hydroxylated β-Ga2O3(010), with 5.8 terminal OH and 5.8 bridging OH per nm², reaction O-H* + Ga(tBu)3 → O-Ga(tBu)2* + isobutane (first ligand exchange), 1.37 nm² cell
functional: RPBE//r²SCAN+rVV10
remark: not checked against measurements
binding energy before reaction (negative if bound): 0.93 eV
energy change on going from the separated reactants to the separated products: -0.93 eV
E(separated products, best site found) − E(separated reactants): -1.30 eV
energy change from separated reactants to products still adsorbed on the surface: -0.59 eV
energy cost of desorbing the gaseous product from the surface: -0.34 eV

Zn2SnO4 in P4122, La on Sn's site
functional: HSE06 hybrid DFT
remark: less sure for a partly filled d or f shell; a charge may not be stable; the carriers may be the host's own; the host's gap may be too narrow; not checked against measurements
trap level E_t − E_v (+1/0): 0.74 eV
trap depth E_c − E_t (+1/0): 2.57 eV